First-principles data

At the PBEsol ΔSCF on r2SCAN+rVV10 geometries level, a Br atom (bonded to Hf; Br-Hf 2.56 Å; one of 2 alike) of intact adsorbed HfBr4 on amorphous SiO2 bearing 2.1 trimethylsiloxy (OSiMe3) groups and 2.1 OH per nm² (surface concentration Γ = 0.69 nm⁻²) (remark: its lab check passed, but had no case like this; one small patch, and a learned potential made the glass; the surface is metastable, as it has a lower form) shows an EB(Br 3d5/2) (adsorbate-free surface E_vac = 0, calibrated to one experimental line) of 73.39 eV. At the r2SCAN on HSE06 geometries level, fluorine on the oxygen site paired with sulfur on the oxygen site in monoclinic HfO2 (charge 0, spin 1/2, on the O site with 3 Hf at a mean 2.08 Å and the O site with 3 Hf at a mean 2.08 Å, about C1 symmetry, nucleus: Hf with 7 O at 2.05 to 2.27 Å, 3.49 Å from the atom with the most spin) (remark: hardly checked against measurements for such a metal; this charge is never the stable one; the orbital term is left out, and may be large; the isotropic part lacks core polarization) shows a ¹⁷⁷Hf Fermi contact hyperfine interaction of 6.80 MHz and a ¹⁷⁷Hf anisotropic hyperfine parameter b (A∥ = a + 2b) of -0.37 MHz.